Computed values

Cs2AgAuTiS4 (C222) / r2SCAN / mean Au–neighbor distance (4 nearest neighbors): 2.526 Å